Simulation summary

crystal	space group	method	electron effective mass for density of states calculations [mₑ]	conduction band effective density of states Nc at 300 K [cm^-3]	energy separation to the next conduction band [eV]	effective mass (holes) [mₑ]	mdh* [mₑ]	NV (300 K) [cm^-3]
NaRbTeCl6	#149	r2SCAN+rVV10	3.0	1.3e+20	0.16	17	14	1.3e+21